First-principles data

1. WCl₆ adsorbed on the amorphous Al₂O₃ surface carrying 7.2 OH per square nanometre, adsorbed without dissociation, 0.90/nm²: ωB97M-V//r²SCAN+rVV10 (remark: not checked against measurements; one small patch, and a learned potential made the glass; the surface is metastable, as it has a lower form; a bond of the surface opens) adsorption energy (negative if bound) -0.84 eV
2. Zn(C2H5)(dmap) adsorbed on Cu(111), dmap: 1-dimethylamino-2-propoxide: r²SCAN+rVV10//rev-vdW-DF2 (remark: the same calculation in rev-vdW-DF2 missed its lab check) adsorption energy E_ads (negative = bound) -1.98 eV, formation energy w.r.t. Zn(s) + CH₄(g) + H₂O(g) + NH₃(g) + H₂(g) 5.23 eV
3. SiMe3Cl adsorbed on dried amorphous SiO2, with strained, exposed Si and 1.4 free OH per nm², adsorbed without dissociation, 0.69/nm²: RPA+rSE@PBEsol//r²SCAN+rVV10 (remark: not checked against measurements; one small patch, and a learned potential made the glass; the surface is metastable, as it has a lower form) adsorption energy (negative if bound) -0.64 eV
4. Zr(NEtMe)4 adsorbed on bare Si(100), with buckled dimers (p(2×2)), adsorbed without dissociation, 0.42/nm²: ωB97M-V//r²SCAN+rVV10 (remark: the same calculation in r2SCAN+rVV10 missed its lab check; partly dissociated, with a bond stretched by over 18%) adsorption energy (negative if bound) -4.69 eV
5. Rh(acac)(CO)2 adsorbed on Rh(111) precovered with 10.2 H per nm², 1.57 nm² cell, acac: acetylacetonate: RPBE//rev-vdW-DF2 (remark: the same calculation in rev-vdW-DF2 missed its lab check on clean surfaces) adsorption energy E_ads (negative = bound) -0.40 eV, change in adsorption energy relative to the clean surface (positive = weaker binding) 0.27 eV
6. CH₃ on CH₂CHCH₂-precovered Mo(110) (2.7 CH₂CHCH₂/nm²), supercell area of 1.12 nm²: RPBE//rev-vdW-DF2 (remark: the same calculation in rev-vdW-DF2 missed its lab check on clean surfaces) adsorption energy E_ads (negative = bound) -1.75 eV, change in adsorption energy relative to the clean surface (positive = weaker binding) 0.29 eV
7. HCl adsorbed on bare diamond(100), with symmetric dimers (2×1), coverage 0.99 per nm², intact: RPA+rSE@PBEsol//r²SCAN+rVV10 (remark: not checked against measurements; probably bound too strongly, as single excitations are large; at best metastable, as a reacted form is lower in r2SCAN+rVV10) adsorption energy (negative if bound) -0.12 eV
8. octafluorocyclobutane adsorbed on hydroxylated monoclinic HfO2(-111), with 2.3 terminal OH, 2.3 bridging OH and 2.3 H2O per nm², adsorbed without dissociation, 0.76/nm²: ωB97M-V//r²SCAN+rVV10 (remark: not checked against measurements) adsorption energy (negative if bound) -0.55 eV
9. NiCp(NO) adsorbed on Ni/Si-terminated NiSi(010) (axes b < a < c): RPBE//rev-vdW-DF2 (remark: the same calculation in rev-vdW-DF2 missed its lab check) adsorption energy E_ads (negative = bound) -1.33 eV, formation energy w.r.t. Ni(s) + CH₄(g) + NH₃(g) + H₂O(g) + H₂(g) 8.27 eV
10. HfBr₄ on θ = 0.25 ML O (hcp hollows, 2×2) on Ru(0001), adsorbed without dissociation, 0.99/nm²: vdW-DF2 (remark: not checked against measurements; partly dissociated, with a bond stretched by over 18%; a bond of the surface opens) adsorption energy (negative if bound) -1.66 eV
11. adsorbed XeF₂ on β-Ga₂O₃(010) after fluorination to 2.9 terminal plus 8.7 bridging F per nm², adsorbed without dissociation, 0.73/nm²: rev-vdW-DF2//r²SCAN+rVV10 (remark: not checked against measurements; the surface is metastable, as it has a lower form) adsorption energy (negative if bound) -0.98 eV
12. benzotriazole adsorbed on bare C54-TiSi2(001), coverage 0.64 per nm², intact: rev-vdW-DF2 (remark: not checked against measurements; the thin slab distorts; the surface is metastable, as it has a lower form) adsorption energy (negative if bound) -2.22 eV
13. BuSH adsorbed on amorphous Si3N4 with 4.3 NH2 and 4.3 NH per nm², adsorbed without dissociation, 0.86/nm²: r²SCAN+rVV10 (remark: not checked against measurements; one small patch, and a learned potential made the glass; the surface is metastable, as it has a lower form) adsorption energy (negative if bound) -0.77 eV
14. CO adsorbed on Si-terminated CoSi2(111) precovered with 3.6 CO per nm², supercell area of 1.12 nm²: r²SCAN+rVV10//rev-vdW-DF2 (remark: the same calculation in rev-vdW-DF2 missed its lab check on clean surfaces) adsorption energy E_ads (negative = bound) -1.06 eV, change in adsorption energy relative to the clean surface (positive = weaker binding) 0.69 eV
15. TaCl5 adsorbed on Si-terminated TaSi2(10-12): RPBE//rev-vdW-DF2 (remark: the same calculation in rev-vdW-DF2 missed its lab check) adsorption energy E_ads (negative = bound) -0.06 eV, formation energy with Ta(s), HCl(g) and H₂(g) as reference states -3.80 eV
16. O₃ on the unhydroxylated, clean rutile TiO₂(110) slab, adsorbed without dissociation, 0.87/nm²: RPBE-D3//r²SCAN+rVV10 (remark: the gap nearly closes, so it's sensitive to the cell and method; depends on the slab's thickness) adsorption energy (negative if bound) -0.40 eV
17. AlCl₃/In₀.₅Ga₀.₅As(110), clean surface, adsorbed without dissociation, 0.69/nm²: RPA@PBEsol//r²SCAN+rVV10 (remark: not checked against measurements; the alloy is an ordered stand-in; counts from the monomer, though the vapour can be largely dimers) adsorption energy (negative if bound) -1.94 eV